{"compound": "4H-silicon carbide", "system": "nearest-neighbor Al_Si–Be_Si pair, 4H polytype, charge -1, spin 1, on the hexagonal site of Si and the hexagonal site of Si, about C1 symmetry, nucleus: C with 3 Si at 1.86 to 1.87 Å, with the most spin", "method": "HSE06 hybrid DFT", "remark": "the ground state is unsure", "isotropic ¹³C hyperfine coupling a [MHz]": 30.7, "axial ¹³C hyperfine coupling b (A∥ = a + 2b) [MHz]": 23.9, "net spin on the atom (in its Voronoi cell) [electrons]": 0.521, "net s spin on the atom (in its PAW sphere) [electrons]": 0.018, "net p spin on the atom (in its PAW sphere) [electrons]": 0.274}
{"compound": "C", "space_group": "Fd-3m", "system": "Sn on C's site next to a vacancy of C, charge +1, spin 1/2, about C2h symmetry, nucleus: C with 3 C at 1.51 to 1.52 Å and 1 Sn at 2.10 Å, 2.85 Å from the atom with the most spin, mean of 4 alike", "method": "DD-PBE0 on HSE06 geometries", "isotropic ¹³C hyperfine coupling a [MHz]": 19.5, "axial ¹³C hyperfine coupling b (A∥ = a + 2b) [MHz]": 8.35, "net spin on the atom (in its Voronoi cell) [electrons]": 0.067}